Simulation summary

rev-vdW-DF2 predicts that an isolated sheet of monoclinic WMo₂Se₆ (Cm) (1 layer) has an electron affinity χ of 3.95 eV.

SevenNet-0 (machine-learned potential) predicts that a Be-on-Sn substitution (BeSn) (site 1 of 2) in orthorhombic iron distannide (FeSn₂) (Fmmm) (1 in 24) has a substitutional energy of 0.05 eV.

r²SCAN predicts that monoclinic Rb₂In₂As₂O (C2/m) has a B0 of 29 GPa.

r2SCAN+D3(BJ) predicts that Ta7Se12 (C2/m) has an electronic density of states near the Fermi level (within about 0.4 eV) of 0.460 states/eV per atom.

HSE predicts that epsilon-nickel nitride has an electronic density of states near the Fermi level (within about 0.4 eV) of 0.376 states/eV per atom.

r²SCAN gives a Sn-on-Ga substitution (SnGa) (next to 6 Ga and 6 Ti) in trigonal Ti₃TaGa₂N₂ (P3m1) (1 in 8) a substitutional energy of 0.49 eV.

HSE predicts that a slab model of the (001) surface of ScZrBi (about 8 Å thick (on the ordered crystal's own axes), with Lu for the outermost Sc) has an electronic density of states near the Fermi level (within about 0.2 eV) of 0.520 states/eV per atom.

r²SCAN gives the (010) surface of Ti5TaCo6 (Cmmm) (6.3 Å film) (remark: doubtful) a surface energy σ of 2.31 J/m2.

r²SCAN gives a neutral W-on-Ta antisite in Ta2WMo2Si3 (C2/c) (32-atom cell) a mean outward displacement of first-shell atoms from the defect site of -0.009 Å and a largest atomic shift in the host crystal of 0.043 Å.

r2SCAN+SOC predicts that a neutral vacancy on the Ir sublattice (VIr) in monoclinic CaYIr₂Ga (C2) (35-atom cell, from the pure elements) (remark: doubtful: it includes the strain energy of another functional's geometry) has a formation enthalpy of 1.77 eV.

GGA-PBEsol predicts that the (10-11) surface of Fe2O3 (R-3c) (7.8 Å film) has an electronic density of states near the Fermi level (within about 0.2 eV) of 0.653 states/eV per atom, a spin polarization ratio near the Fermi energy of -53.74 % and a largest local spin magnetic moment μ_spin of 2.589 μB.

HSE gives an Ir-on-Zr substitution (IrZr) in K2NiF4-type Ba₂ZrO₄ (1 in 5) a calculated widest gap in the density of states around EF of 1.989 eV, a calculated E_LUMO − E_HOMO of 1.638 eV, a total magnetization of the cell of 1 μB and a largest local spin magnetic moment μ_spin of 0.684 μB.

HSE gives the (110) face of tetragonal LaYAl₂ (P4/mmm) (20.6 Å film) (remark: doubtful: it includes the strain energy of another functional's geometry) a surface energy σ of 1.06 J/m2.

HSE03 gives a slab model of the (110) surface of Ba₂ZnIn (about 14 Å thick) a calculated electronic band gap of 0.00 eV.

HSE gives a Pd-on-Ru substitution (Pd(Ru)) in tetragonal Nb₄VRu (P4/mmm) (1 in 4) a substitutional energy of 0.90 eV.

PET-MAD-S 1.6 (machine-learned potential) predicts that RbMoTeO6 (P312) has a lowest optical phonon frequency at Γ (imaginary shown as negative) of 70.06 cm-1.